Calculated properties

Task: estimate the r2SCAN result for Mg2CdHg4S7 (R3m) (remark: without LO-TO splitting).
Answer: highest-frequency Γ mode without LO–TO splitting 381 1/cm

Task: estimate the PBEsol result for AgCuGa2O4 (P-6m2) (-3.6% biaxial strain in the (0001) plane) (remark: without LO-TO splitting).
Answer: highest-frequency Γ mode without LO–TO splitting 741 1/cm

Task: estimate the PBEsol result for Hf3TiRh4P4 (P-43m) (remark: without LO-TO splitting).
Answer: highest-frequency Γ mode without LO–TO splitting 317 1/cm

Q: What does MACE-MPA-0 (machine-learned potential) give for Hf3ON (R3m) (remark: without LO-TO splitting)?
A: The highest-frequency Γ mode without LO–TO splitting is 432 1/cm.

Q: What does EAM (force field) give for L12 PtPd3 (Pm-3m) (remark: without LO-TO splitting)?
A: The highest-frequency Γ mode without LO–TO splitting is 211 1/cm.

Task: estimate the PBEsol result for Ti2Ir2NiCuAl2 (P-4m2) (remark: without LO-TO splitting).
Answer: highest-frequency Γ mode without LO–TO splitting 353 1/cm

Q: What does r2SCAN give for ordered Cd0.6Hg0.4S0.2Se0.8 (R3m) (remark: without LO-TO splitting)?
A: The highest-frequency Γ mode without LO–TO splitting is 271 1/cm.

Task: estimate the PBEsol result for ordered Al0.25In0.25Ga0.5As0.75Sb0.25 (Amm2) (+4.5% biaxial strain in the (001) plane) (remark: without LO-TO splitting).
Answer: highest-frequency Γ mode without LO–TO splitting 298 1/cm